Computed values

- SrMnSn intermetallic (space group P4/nmm), neutral Vac_Sn, 24-atom simulation cell, with respect to the elemental phases: r2SCAN+rVV10 (remark: doubtful: it includes the strain energy of another functional's geometry) defect formation energy 3.26 eV
- fct CoPt, Mn_Pt, 6.25% Mn doping: PBEsol density of states within about 0.4 eV of the Fermi level 1.226 states/eV per atom, spin polarisation near the Fermi level -47.06 %, net spin moment of the cell 38.13 μB, largest spin moment on one atom 3.184 μB